crystal	space group	method	remark	result	experiment
CaAl$_{2}$F$_{8}$	C222, #21	HSE06 hybrid DFT	-	formation energy -3.77 eV per atom	-
KNiI4	P-1	DFT (PBE)	-	formation energy -0.49 eV per atom	-
grumiplucite (Bi2HgS4)	C2/m	r2SCAN meta-GGA	-	density 6.75 g/cm³; energy above competing phases -15 meV/atom; cohesive energy 2.80 eV/atom	density 7 g/cm³ (grumiplucite, calculated from X-ray cell)
ZrNiSb	Pnma, #62	r2SCAN meta-GGA	-	shear modulus 59 GPa; Young's modulus 156 GPa	-
Sr3V2O8	R-3m	r2SCAN+U	-	density 4.47 g/cm³	-
Rb2MgZnF6	P4/mmm	the RPA on the volume (on PBEsol's orbitals)	-	volume by the RPA 13.67 Å³ per atom	-
TaMo$_{2}$N$_{3}$	Pmn2$_{1}$, #31	DFT (PBE)	-	density 11.02 g/cm³; energy above competing phases 21 meV/atom; cohesive energy 6.73 eV/atom; states at Fermi level 0.27 per eV per atom	-
Rh$_{2}$PdSi	Pnma, #62	DFT (PBE)	-	net magnetic moment 0.00 μB per atom	-
BiHgS2Br	C2/m	DD-r2SCANH with spin-orbit coupling	-	calculated band gap 1.93 eV	-
ZrTi4Be2N2	I4/mmm	r2SCAN meta-GGA	-	shear modulus 84 GPa; Young's modulus 215 GPa	-
LiMn$_{15}$O$_{32}$	Fmmm, #69	r2SCAN+U	the magnetic order is undecided	net magnetic moment 0.25 μB per atom	-
Y$_{3}$Zr$_{7}$Si$_{8}$	P1, #1	r2SCAN meta-GGA	-	formation energy -0.89 eV per atom	-
RbNa$_{3}$SnO$_{3}$	P2$_{1}$, #4	r2SCAN meta-GGA	-	formation energy -1.47 eV per atom	-
KLiMnO$_{2}$	C2/m, #12	r2SCAN meta-GGA	-	formation energy -1.81 eV per atom	-
LiVFeGe	F$\bar{4}$3m, #216	DFT (PBE)	-	calculated least direct gap 1.07 eV	-
Ra$_{2}$CmNbO$_{6}$	Fm$\bar{3}$m, #225	HSE06 hybrid DFT	-	calculated least direct gap 3.64 eV	-